First-principles data

(100)-oriented ZrTi₄ surface [I4/m], 13.1-Å-thick slab / optB88-vdW (remark: doubtful: it includes the strain energy of another functional's geometry) / E_surf: 1.9 J m-2
(100)-oriented CaYZn₄ surface [Immm], 6.6-Å-thick slab / r2SCAN+SOC / E_surf: 1.2 J m-2
(100)-oriented layered perovskite NaLaTiO₄ surface, 7.5-Å-thick slab / AM05 (remark: doubtful: it includes the strain energy of another functional's geometry) / E_surf: 0.9 J m-2
(001)-oriented Ag₈In₂Sn surface [C2/m], 12.7-Å-thick slab / GGA-PBEsol / E_surf: 1.0 J m-2